Compound	Symmetry	Functional	Remark	Energy of formation [eV per atom]
TiReSeTe₃	P3m1, no. 156	r2SCAN+rVV10	-	-0.33
ZrTiSi₂	Pmc2₁, no. 26	r2SCAN+rVV10	-	-0.88
K₃TaTe₄	I4̄3m, no. 217	DFT-LDA	-	-0.73
SrSnBr₆	Fm3̄m, no. 225	DFT-LDA	-	-1.31
Ag3Cd2BiO6	C2/m	DFT-LDA	-	-0.73
InGaGe₂O₇	Imma, no. 74	rev-vdW-DF2	doubtful: it includes the strain energy of another functional's geometry	-1.72
CTe₂	Pa3̄, no. 205	r2SCAN+D3(BJ)	-	1.13
InAl₂As₃	P3m1, no. 156	HSE	doubtful: it includes the strain energy of another functional's geometry	-0.53
HfRhPt	P63/mmc	revTPSS	-	-0.93
IrRhPt₄Al₄	C2/m, no. 12	AM05	-	-0.78
AgCuGa	Cc, no. 9	r²SCAN	-	0.03
Mg2Hg5S7	R3m	HSE	-	-0.62